* Cu2ZrSn2S5 in C2/m, monoclinic: DFT-r2SCAN 3d-projected electron count per Cu site in the occupied bands 9.7, occupied Cu 3d band centre relative to the VBM -2.73 eV, 4d-projected electron count per Zr site in the occupied bands 2.7, 5s-projected electron count per Sn site in the occupied bands 1.9, occupied Sn 5s band centre relative to the VBM -6.35 eV, 5p-projected electron count per Sn site in the occupied bands 1.5
* ordered CuSe0.5S0.5 in P-4m2, tetragonal: DFT-r2SCAN 3d-projected electron count per Cu site in the occupied bands 9.5, DOS-weighted average of E − EF over occupied Cu 3d states -2.69 eV, 4p-projected electron count per Se site in the occupied bands 4.7, DOS-weighted average of E − EF over occupied Se 4p states -3.22 eV, 3p-projected electron count per S site in the occupied bands 4.9, DOS-weighted average of E − EF over occupied S 3p states -3.56 eV
* YPd3Zn9 in C2/m, monoclinic: DFT-r2SCAN 4d-projected electron count per Y site in the occupied bands 2.6, DOS-weighted average of E − EF over occupied Y 4d states -2.33 eV, 4d-projected electron count per Pd site in the occupied bands 9.5, DOS-weighted average of E − EF over occupied Pd 4d states -3.55 eV, 3d-projected electron count per Zn site in the occupied bands 10, DOS-weighted average of E − EF over occupied Zn 3d states -7.53 eV
* Zr5CS5 in C2/m, monoclinic: DFT-r2SCAN 4d-projected electron count per Zr site in the occupied bands 3.0, 2p-projected electron count per C site in the occupied bands 3.3, DOS-weighted average of E − EF over occupied C 2p states -3.97 eV, 3p-projected electron count per S site in the occupied bands 4.6, DOS-weighted average of E − EF over occupied S 3p states -5.15 eV
* TlCuMnS3 in P21/m, monoclinic: DFT-r2SCAN 6s-projected electron count per Tl site in the occupied bands 1.9, DOS-weighted average of E − EF over occupied Tl 6s states -4.88 eV, 6p-projected electron count per Tl site in the occupied bands 0.9, 3d-projected electron count per Cu site in the occupied bands 9.6, DOS-weighted average of E − EF over occupied Cu 3d states -2.60 eV, 3d-projected electron count per Mn site in the occupied bands 5.3
* SrAu3Ge3 in P21/m: DFT-r2SCAN 5d-projected electron count per Au site in the occupied bands 9.6, DOS-weighted average of E − EF over occupied Au 5d states -4.98 eV, 4s-projected electron count per Ge site in the occupied bands 1.7, DOS-weighted average of E − EF over occupied Ge 4s states -8.26 eV, 4p-projected electron count per Ge site in the occupied bands 2.9, DOS-weighted average of E − EF over occupied Ge 4p states -3.06 eV
* Y4In2O in I4/mmm, tetragonal: DFT-r2SCAN 2p-projected electron count per O site in the occupied bands 4.9, DOS-weighted average of E − EF over occupied O 2p states -6.13 eV
* Ag2MnInSe4 in I-4: r²SCAN+rVV10 5p-projected electron count per In site in the occupied bands 1.6, 4p-projected electron count per Se site in the occupied bands 4.8, DOS-weighted average of E − EF over occupied Se 4p states -2.78 eV